Calculated properties

r²SCAN run on BaThP2O8 (C2/c), neutral Th vacancy, 48-atom cell finished: net spin moment of the cell = 4 μB, largest spin moment on one atom = 0.511 μB
GGA-PBEsol run on InScO₃ (R3, rhombohedral), P dopant on an O site (P_O) (site 2 of 2), 1/24 substitution finished: net spin moment of the cell = 1 μB, largest spin moment on one atom = 0.392 μB
r2SCAN+rVV10 run on Ti3InN (Pm-3m), Si substituting for Ti, 1 in 24 (remark: doubtful: the moment doesn't fit the electron count, so bands are partly filled on this k-mesh) finished: net spin moment of the cell = 7.261 μB, largest spin moment on one atom = 0.482 μB
vdW-DF-C09 run on Ca2MnI6, S substituting for I in a sheet, 1 in 24 finished: net spin moment of the cell = 19 μB, largest spin moment on one atom = 4.607 μB
BEEF-vdW run on Sn₂Zr₂S₃Se₅ (P3m1, trigonal), As dopant on a Se site (As_Se) (site 2 of 5), 1/20 substitution (remark: doubtful: the moment doesn't fit the electron count, so bands are partly filled on this k-mesh) finished: net spin moment of the cell = 0.556 μB, largest spin moment on one atom = 0.105 μB
r²SCAN run on α-Cu3V2O8 (P-1), W substituting for V, 1 in 4 finished: net spin moment of the cell = 5 μB, largest spin moment on one atom = 0.629 μB
r2SCAN+rVV10 run on Ga₂In₃As₃Sb₂ (F222, orthorhombic), Fe dopant on a Ga site (Fe_Ga), 1/6 substitution finished: net spin moment of the cell = 4.982 μB, largest spin moment on one atom = 3.564 μB
r2SCANh run on AgFe2GaTe4 (I-42m), Rh substituting for Fe, 1 in 8 finished: net spin moment of the cell = 1 μB, largest spin moment on one atom = 3.514 μB
PBEsol+D3 run on AgLuCs₂Cl₆ (Fm3̄m, cubic), neutral Ag monovacancy (V_Ag), cell size N_atoms = 40 finished: net spin moment of the cell = 0.972 μB, largest spin moment on one atom = 0.116 μB
r²SCAN run on Al₆GaInN₈ (P3m1, trigonal), Si dopant on an Al site (Si_Al) (site 5 of 6), doped with 16.7% silicon (remark: doubtful) finished: net spin moment of the cell = 0.383 μB, largest spin moment on one atom = 0.118 μB
r2SCAN+rVV10 run on Ga₂MnO₄ (I4̄, tetragonal), neutral O monovacancy (V_O), cell size N_atoms = 35 finished: net spin moment of the cell = 25 μB, largest spin moment on one atom = 4.258 μB
r2SCAN+D3(BJ) run on Ta2WVS8 (P-6m2), Br substituting for S (site 4 of 4), 1 in 24 (remark: doubtful) finished: net spin moment of the cell = 4.808 μB
GGA-PBEsol run on VY₃O₇ (C222₁, orthorhombic), neutral Y monovacancy (v_Y) (6-fold site), cell size N_atoms = 44 finished: net spin moment of the cell = 2.9 μB, largest spin moment on one atom = 0.370 μB
r2SCAN+rVV10 run on Al₄TeSe₂S (P3m1, trigonal), I dopant on a S site (I_S), 1/4 substitution finished: net spin moment of the cell = 1 μB, largest spin moment on one atom = 0.055 μB
r2SCAN+rVV10 run on RaMn2O3 (C2/m), Al substituting for Mn, 1 in 12 (remark: doubtful: the moment doesn't fit the electron count, so bands are partly filled on this k-mesh) finished: net spin moment of the cell = 4.963 μB, largest spin moment on one atom = 4.229 μB
PBEsol+SOC run on VFe4AlSi2 (R-3m), Mo substituting for V, 1 in 4 (remark: doubtful: the moment doesn't fit the electron count, so bands are partly filled on this k-mesh) finished: net spin moment of the cell = 0.845 μB, largest spin moment on one atom = 0.098 μB, largest orbital moment on one atom, in size = 0.001 μB
GGA-PBEsol run on V₂AgScO₇ (C2, monoclinic), neutral O monovacancy (v_O) (site 3 of 4), cell size N_atoms = 33 finished: net spin moment of the cell = 2 μB, largest spin moment on one atom = 0.584 μB
v2-sregTM run on CuSrLiF₆ (P312, trigonal), Cl dopant on a F site (Cl_F), 1/18 substitution finished: net spin moment of the cell = 6 μB, largest spin moment on one atom = 1.155 μB
r2SCAN+rVV10 run on hexagonal perovskite Nb₄Ba₅O₁₅, Li dopant on a Nb site (Li_Nb) (3-fold site), 1/4 substitution finished: net spin moment of the cell = 2 μB, largest spin moment on one atom = 0.606 μB
HSE run on double perovskite ReFeSr₂O₆ (I4/m, tetragonal), K dopant on a Sr site (K_Sr), 1/6 substitution (remark: doubtful) finished: net spin moment of the cell = 10 μB, largest spin moment on one atom = 4.095 μB
revTPSS run on AlGa₃B₄N₈ (P3m1, trigonal), Si dopant on a B site (Si_B) (site 2 of 4), doped with 8.33% silicon (remark: doubtful: the moment doesn't fit the electron count, so bands are partly filled on this k-mesh) finished: net spin moment of the cell = 0.573 μB, largest spin moment on one atom = 0.037 μB
MS-B86bl run on TeP2O6F2 (P-3), neutral F vacancy, 33-atom cell finished: net spin moment of the cell = 1 μB, largest spin moment on one atom = 0.263 μB
r²SCAN run on VFeO₄ (Pnc2, orthorhombic), Ti dopant on a Fe site (Ti_Fe), 1/4 substitution (remark: not the ground state) finished: net spin moment of the cell = 14 μB, largest spin moment on one atom = 3.921 μB
GGA-PBEsol run on RuLaBa₂O₆ (R3̄, rhombohedral), vanadium dopant on a Ru site, 1/4 substitution (remark: not the ground state) finished: net spin moment of the cell = 9 μB, largest spin moment on one atom = 1.654 μB
r²SCAN run on Al₂ScCNO (R3̄m, rhombohedral), Cl dopant on an O site (Cl_O), 1/8 substitution (remark: doubtful) finished: net spin moment of the cell = 0.000 μB, largest spin moment on one atom = 0.000 μB
GGA-PBEsol run on ZnSnSSe, In dopant on a Zn site (In_Zn) in a sheet, 1/9 substitution (remark: doubtful) finished: net spin moment of the cell = 0.496 μB, largest spin moment on one atom = 0.042 μB
DFT-LDA run on monoclinic VInO₄ (C2/m, monoclinic), Hg dopant on an In site (Hg_In) (site 1 of 2), 1/4 substitution finished: net spin moment of the cell = 1 μB, largest spin moment on one atom = 0.180 μB
r²SCAN run on CaRbCl₃ (R3c, rhombohedral), neutral antisite Rb on the Ca sublattice (Rb_Ca), cell size N_atoms = 40 finished: net spin moment of the cell = 1 μB, largest spin moment on one atom = 0.103 μB
DD-PBE0 run on Ga₃BP₄ (Amm2, orthorhombic), neutral P self-interstitial (Pᵢ), cell size N_atoms = 32 (remark: doubtful) finished: net spin moment of the cell = 0.250 μB, largest spin moment on one atom = 0.044 μB
vdW-DF run on IrK₄O₄ (C2/m, monoclinic), Cl dopant on an O site (Cl_O), 1/16 substitution finished: net spin moment of the cell = 11 μB, largest spin moment on one atom = 1.561 μB
r²SCAN run on ilmenite SnZnO₃, vanadium dopant on a Zn site, doped with 12.5% vanadium finished: net spin moment of the cell = 2.918 μB, largest spin moment on one atom = 2.238 μB
r²SCAN run on ZnCd₅Se₆ (P3m1, trigonal), neutral antisite Zn on the Se sublattice (Zn_Se) (site 5 of 6), cell size N_atoms = 36 finished: net spin moment of the cell = 1.924 μB, largest spin moment on one atom = 0.208 μB